Simulation summary

diamond (C), Mg_i defect, charge +2, no free-carrier scattering, 1e20 defects/cm³
functional: HSE06 (partly with r2SCAN force constants) + T-matrix and Boltzmann transport
remark: the same calculation in r2SCAN missed its lab check on dopants that give free carriers; from a small supercell, whose images affect the defect strongly
lattice thermal conductivity at 300 K (free paths limited by boundaries to 20 nm): 56.3 W/(m K)
lattice thermal conductivity at 300 K (free paths limited by boundaries to 100 nm): 132 W/(m K)
lattice thermal conductivity at 300 K (free paths limited by boundaries to 1000 nm): 258 W/(m K)

porous organosilica glass (SiCOH) with Me/Si = 2/3 (simulation cell: Si27C18O45H54), reaction Si-CH3 + H2 → Si-H + CH4 of one molecule with one Si-CH3 bond, at one 1.84 Å bond picked as typical, with the attacked Si bonded to 3 O and 1 C, and the leaving C to 3 H and 1 Si at angles of 111°, 111° and 112° to the bond
functional: r2SCAN+rVV10
remark: the glass is a bond-switching model
zero-point correction to the energy of the molecule beside the bond before it reacts (relative to the free gas and the empty glass): 0.02 eV
zero-point correction to the reaction energy (from the free gas and the empty glass, with the by-product removed to the gas): 0.19 eV

CaMgSi2O6 in the amorphous state, reaction Si-O + H2O → Si-OH + H-O of one molecule with one Si-O bond, at one 1.68 Å bond picked as typical, with the attacked Si bonded to 4 O, and the leaving O to 2 Si and 1 Ca at angles of 89° and 124° to the bond, with the molecule beside it, before it reacts
functional: r2SCAN+rVV10
remark: a learned potential made the glass; other bonds change too
Bader charge of the attacked Si: 3.22 e
Bader charge of the leaving O: -1.66 e
Bader charge of the molecule's O: -1.38 e
Bader charge of the transferred H: 0.66 e

the gas-phase dissociative electron attachment e⁻ + SnHBr → SnH⁻ + Br
functional: B2GP-PLYP-D3(BJ)//ωB97X-D3(BJ)
remark: not checked against measurements
thermochemical threshold energy at 0 K: 2.25 eV

amorphous GaZnO_x (Ga/Zn = 1/1), Zn atom (neighbours O at 1.94, 1.97, 2.01 and 2.07 Å; nearest metal Ga at 2.94 Å; 2.45 Å from the defect) at interstitial H (charge 0; as H on metal; nearest metals Zn at 1.7 Å, Zn at 2.4 Å, Ga at 2.6 Å, Zn at 2.9 Å and Ga at 3.0 Å)
functional: DFT (r2SCAN)
remark: a learned potential made the glass; this form is never the stable one in HSE06
net s spin on the atom (in its PAW sphere): -0.002 electrons
net p spin on the atom (in its PAW sphere): -0.001 electrons
net d spin on the atom (in its PAW sphere): 0.009 electrons

AlN, Re_Al defect, charge +2, 2 unpaired electrons, no free-carrier scattering, 1e20 defects/cm³, averaged over directions
functional: r2SCAN + T-matrix and Boltzmann transport
remark: this method missed its lab check on dopants that give free carriers; the defect's scattering is probably a little low; leaves out scattering by the defect's spin or reorientation
lattice thermal conductivity at 300 K (with only the defect's force-constant change): 208 W/(m K)

clean W(110) surface, N atom (in C8H23N4Zr; bonded to 2 C and Zr) of reacted Zr(NMe2)4 (split into C8H23N4Zr (on W) and H (on W)), coverage 0.88 per nm²
functional: PBEsol ΔSCF on r2SCAN+rVV10 geometries
remark: its lab check passed, but had no case like this; other products may be lower; the hole is probably overscreened in this small cell; a charge-transfer final state, so the main line may lie higher
core-level N 1s binding energy (from the Fermi level, calibrated to one measured line): 398.42 eV

Zr adatom on a free-standing 1H-MoS2 monolayer with a V_S2 column vacancy (top and bottom S of the same column missing)
functional: r2SCAN+rVV10
remark: not checked against measurements
barrier to pass through the sheet from where it lands: 4.11 eV

polar o-phase (Pca21) Hf0.25Zr0.75O2 containing uncompensated O vacancies at a site concentration of 1.56%, stress-free, one quasi-random Zr24Hf8O63 cell, single domain, axis 1 the long one and 3 along the polarization as counted from fluorite
functional: hybrid DFT (HSE06)
remark: not checked against measurements
elastic constant C11: 361 GPa
elastic constant C22: 401 GPa
elastic constant C33: 386 GPa
elastic constant C23: 128 GPa
elastic constant C13: 103 GPa
elastic constant C12: 140 GPa

aqueous cleavage of the Si-O bond of Si(OH)3-OAl(OH)3⁻ (a cluster model of a silicate of Al) by F⁻, 3 further explicit waters, etchant at 1 mol/L, associative path
functional: ωB97M-V/SMD//B3LYP-D4
remark: this method missed its lab check; continuum solvation is poor at so high a charge; includes the metal's uptake of water; the metal may hold too few waters; forms with a further bridge, which can be much lower, were left out
Gibbs energy of the reactant complex relative to the separated reactants (25 °C): 18.8 kJ/mol
Gibbs energy of the first transition state relative to the separated reactants (Si-F forms, 25 °C): 61.7 kJ/mol
Gibbs energy of the intermediate relative to the separated reactants (adduct, 25 °C): 58.1 kJ/mol
Gibbs energy of the second transition state relative to the separated reactants (Si-O breaks and 2 H transfers, 25 °C): 99.9 kJ/mol
Gibbs energy of the product complex relative to the separated reactants (25 °C): 57.0 kJ/mol

GaN(10-10), with one F on each top Ga and one H on each top N, band of the bend of NH bonded to three Ga (12 modes per cell), 1.0 nm² cell
functional: r2SCAN+rVV10
remark: not checked against measurements
infrared intensity (per cell, field normal to the surface): 11 km/mol

isolated Y atom on a suspended pristine 1H-TaS2 monolayer, at the transition state for passing through
functional: rev-vdW-DF2
deformation energy of the sheet: 6.27 eV

methylated amorphous SiO2 with 2.8 × 10¹⁴ Si-CH3/cm² and 1.4 × 10¹⁴ OH/cm² (SiOCH model), reaction Ru(tmm)(CO)3 → Ru(tmm)(CO)2* + CO (Ru(tmm)(CO)3 = tricarbonyl(trimethylenemethane)ruthenium) at a full inhibitor layer of octylphosphonic acid (bound by OctPO3H2 + OH* → PC8H18O3* + H2O; 0.7 per nm²), 1.45 nm² cell, gas at 10 Pa
functional: transition-state theory on HSE06-D3(BJ)//r2SCAN+rVV10
remark: not checked against measurements; a spectator ligand has slipped on or left its metal; from a constrained structure, not a true saddle; one patch of a glass that a learned potential made; the constraint may raise the top; the slab may have a lower form; the true top may be higher; with estimated vibrations
log10 of the net rate per site in s⁻¹, ignoring competing reactions (150 °C): -22.3
log10 of the net rate per site in s⁻¹, ignoring competing reactions (250 °C): -18.2
log10 of the net rate per site in s⁻¹, ignoring competing reactions (350 °C): -15.3

Co at the coincidence interface of Ru(0001) with Ti-terminated TiN(111), one solute atom per 1.01 nm², matched at 16:13 surface cells, rotated by 13.9°, TiN strained by 0.3% and 0.3%
functional: DFT-PBEsol
remark: not checked against measurements; an idealized interface, with no sites tried inside the TiN
segregation energy from a substitutional site in bulk Ru (negative if bound) (most stable site): -0.42 eV

amorphous indium gallium zinc oxide with an atomic ratio of In:Ga:Zn = 1:3:2, O atom (bonded to 2 In, 1 Ga and 1 Zn; 3.37 Å from the defect) at an O vacancy (charge +2; the missing O was bonded to 1 In, 1 Ga and 1 Zn; nearest metals Zn at 2.4 Å, In at 2.9 Å, Ga at 3.2 Å, Ga at 3.3 Å and Ga at 3.4 Å)
functional: DFT (r2SCAN)
remark: such values missed their lab check; a learned potential made the glass
quadrupole coupling C_Q of ¹⁷O: 3.34 MHz
field-gradient asymmetry η: 0.78

4H-SiC with a nitrided SiO2 dielectric on its polar faces, C atom (bonded to 1 O at 1.57 Å and 3 Si at 1.92 to 2.00 Å; 2.0 Å from the defect's centre; 0.8 Å into the 4H-SiC from the interface at the C face (000-1) of 4H-SiC) at interstitial H (charge +1; 0.8 Å into the amorphous SiO2 from the interface at the C face (000-1) of 4H-SiC) in a stack
functional: HSE06 ΔSCF
remark: atoms' shifts narrowly missed their lab check; one small model of the interface
core-level C 1s binding-energy shift (relative to the mean line inside the 4H-SiC without the defect): 3.41 eV

Pca2_1 Hf0.5Zr0.5O2 (100) slab in vacuum (7 cation layers), polar axis c, Hf and Zr in alternate planes, bare
functional: r2SCAN+rVV10
remark: not checked against measurements
polar displacement in the film's middle as a share of the bulk's (along the bulk's direction): 87 %
polar displacement of the cations relative to the anions in the film's middle (in-plane magnitude): 0.250 Å
polar displacement of the cations relative to the anions in the film's middle (toward the positive face): 0.006 Å

intermediate in the aqueous cleavage of the Ge-Te bond of GeH2(OH)-TeGeH3 (a cluster model of GeTe) by acid hydrolysis with H3O⁺, 3 further explicit waters, etchant at 1 mol/L, direct path with no adduct; at this point: with the bond whole
functional: ωB97M-V/SMD//B3LYP-D4
Ge-Te Wiberg bond order (bond to the leaving group): 0.85
intrinsic atomic orbital charge on the central Ge: 0.84 e
intrinsic atomic orbital charge on the leaving Te: 0.42 e

dmbd adsorbed on Ru(0001), dmbd: 2,3-dimethylbutadiene
functional: rev-vdW-DF2
remark: this method missed its lab check on binding energies
harmonic free energy of adsorption at 10 Pa (200 °C): -1.22 eV
harmonic free energy of adsorption at 10 Pa (300 °C): -0.92 eV
harmonic free energy of adsorption at 10 Pa (400 °C): -0.63 eV

CO adsorbed on Mo(110) precovered with 8.9 CO per nm², 1.12 nm² cell
functional: r2SCAN+rVV10//rev-vdW-DF2
remark: the same calculation in rev-vdW-DF2 missed its lab check on clean surfaces
adsorption energy (negative if bound): -1.98 eV
change in adsorption energy from the clean surface (positive if weaker): 0.19 eV

InGaZnO4 in the amorphous state, O atom (neighbours Ga at 1.98 Å (which has 4 O), In at 2.10 Å (5 O), Zn at 2.14 Å (4 O), In at 2.18 Å (5 O); 2.45 Å from the defect) at interstitial H (charge -1; as H on metal; nearest metals Zn at 1.7 Å, Ga at 1.8 Å, Zn at 2.7 Å, Ga at 2.9 Å and Zn at 3.0 Å)
functional: r2SCAN ΔSCF
remark: not checked against measurements; a learned potential made the glass; usually not the lowest form at this charge; without the cell's charged background, about 0.2 eV higher per unit of positive charge
core-level O 1s binding-energy shift (relative to its element's mean in the defect-free film): -0.12 eV

gaseous HfCl⁺, cation of: hafnium monochloride
functional: ωB97M-V//ωB97X-D3(BJ)
remark: spin-contaminated
ground-state spin multiplicity: 1

amorphous indium gallium zinc oxide with an atomic ratio of In:Ga:Zn = 2:2:1, Ga atom (bonded to 4 O at 1.81 to 1.86 Å), defect-free, quenched sample 8
functional: r2SCAN with semicore states
remark: such values missed their lab check; a learned potential made the glass
quadrupole coupling C_Q of ⁷¹Ga: 10.7 MHz

polar orthorhombic ZrO2, H_i defect, in the growth that favours it most, with chemical potentials relative to the elements of -0.71 eV for H
functional: r2SCAN with HSE06 band edges
remark: a lower state may be missing; not checked against measurements
formation energy with Fermi level at valence band top (charge +1): -1.92 eV
formation energy with Fermi level at valence band top (charge -1): 5.82 eV
formation energy with Fermi level in mid gap: 0.83 eV